DFT results

1. magnesium oxide MgO, F<sub>O</sub>-Sc<sub>Mg</sub>, charge +1, spin 1/2, about C2v symmetry, nucleus: Sc with 5 O at 2.12 to 2.20 Å and 1 F at 2.26 Å, part of the defect and with the most spin: DD-PBE0 on HSE06 geometries (remark: transition-metal guests' couplings missed their lab check; the orbital term is left out, and may be large) isotropic ⁴⁵Sc hyperfine coupling a -147 MHz, axial ⁴⁵Sc hyperfine coupling b (A∥ = a + 2b) -42.1 MHz